Simulation summary

TASK run on ordinary Si-Si bond with 2 additional fluorine atoms close to the interface between SiO2 and Si0.5Ge0.5(001) coherently strained to Si, 1.6 angstroms inside the Si0.5Ge0.5 from interface 1 (remark: one site in one model; shallow levels aren't counted; its depth differs with its charge) finished: stable charge across the gap of Si0.5Ge0.5 = 0.00 e